With rev-vdW-DF2, we obtain for TaMoSe4 in P-6m2 (+1.6% uniaxial deformation along [11-20]) an average DOS within approximately ±0.2 eV of the Fermi level of 0.437 states/eV per atom.

Calculations on Na2V2O3S3 in R3m with DFT-PBE (remark: doubtful) yield an average DOS within approximately ±0.2 eV of the Fermi level of 0.345 states/eV per atom.

With optB86b-vdW, we obtain for C40 vanadium disilicide in P6_222 an average DOS within approximately ±0.2 eV of the Fermi level of 0.563 states/eV per atom.

Calculations on zeta′-Au5Sn (biaxial ε∥ = +1.5%, (0001) plane) with DFT-PBEsol yield an average DOS within approximately ±0.2 eV of the Fermi level of 0.297 states/eV per atom.

With DFT-r2SCAN, we obtain for β-hafnium (under 2 GPa pressure) an average DOS within approximately ±0.2 eV of the Fermi level of 1.809 states/eV per atom, a mean carrier speed at the Fermi energy of 4.040 10⁵ m/s, an elastic constant C11 of 71.57 GPa, an elastic constant C12 of 129.1 GPa and an elastic constant C44 of 57.96 GPa.

With DFT-PBEsol, we obtain for Sr4AuInN2 in Amm2 (+3.6% uniaxial deformation along [100]) an average DOS within approximately ±0.2 eV of the Fermi level of 0.252 states/eV per atom, a strain energy of 7.619 meV atom⁻¹ and a σ (uniaxial, tension positive) of 2.776 GPa.

With DFT-PBEsol, we obtain for HfTlAlAs2 in P-4m2 an average DOS within approximately ±0.2 eV of the Fermi level of 0.681 states/eV per atom.

With DFT-PBE, we obtain for PdRuSi in P-62m (biaxial ε∥ = -1%, (0001) plane) an average DOS within approximately ±0.2 eV of the Fermi level of 0.950 states/eV per atom and a maximum local spin moment of 0.000 μB.